Within r2SCAN, Co_C in diamond (C) is found to have a Bader charge of the Co atom (defect charge +1) of 0.71 e, a Bader charge of the Co atom (defect charge 0) of 0.70 e and a Bader charge of the Co atom (defect charge -2) of 0.64 e.
Coᵢ in baddeleyite (ZrO₂) was studied in r2SCAN, where its Bader charge of the Co atom (defect charge +4) equals 1.54 e, its Bader charge of the Co atom (defect charge +3) equals 1.39 e, its Bader charge of the Co atom (defect charge +2) equals 1.10 e, its Bader charge of the Co atom (defect charge 0) equals 0.48 e and its Bader charge of the Co atom (defect charge -1) equals 0.14 e.
Within r2SCAN, Co_Ti in tetragonal TiPbO₃ (#99) is found to have a Bader charge of the Co atom (defect charge 0) of 1.77 e, a Bader charge of the Co atom (defect charge -1) of 1.62 e and a Bader charge of the Co atom (defect charge -2) of 1.36 e.
A top Co atom (originally bonded to 5 Cl) on (101̄4) facet of CoCl₂ (A = 1.49 nm² per surface cell) was studied in r²SCAN+rVV10, where its Bader charge of the Co atom equals 1.21 e and its length of the Co atom's shortest bond to the surface equals 2.32 Å.